amorphous ternary oxide containing indium and zinc in a mole ratio of 5 to 1, O atom (bonded to 2 In and 2 Zn; 3.02 Å from the defect) at interstitial H (charge -1; as H on metal; nearest metals In at 1.8 Å, In at 1.9 Å, In at 2.1 Å, Zn at 3.1 Å and In at 3.4 Å) | r2SCAN meta-GGA (remark: not checked against measurements; a learned potential made the glass; the structure isn't a minimum in HSE06; usually not the lowest form at this charge; without the cell's charged background, about 0.2 eV higher per unit of positive charge; with the core hole its sign may differ) | initial-state oxygen 1s core-electron binding energy minus its mean value in the film without defects: 0.11 eV | initial-state O 1s core-level binding energy shift relative to the same atom in the defect-free structure: 0.18 eV
amorphous Ga-Zn oxide (Ga:Zn = 1:1), O atom (bonded to 2 Ga and 1 Zn; 3.68 Å from the defect) at an O vacancy (charge +2; the missing O was bonded to 2 Ga and 1 Zn; nearest metals Ga at 1.9 Å, Zn at 2.0 Å, Ga at 2.7 Å, Ga at 3.3 Å and Zn at 3.4 Å) | r2SCAN meta-GGA (remark: not checked against measurements; a learned potential made the glass; without the cell's charged background, about 0.2 eV higher per unit of positive charge; with the core hole its sign may differ) | initial-state oxygen 1s core-electron binding energy minus its mean value in the film without defects: -0.22 eV | initial-state O 1s core-level binding energy shift relative to the same atom in the defect-free structure: -0.29 eV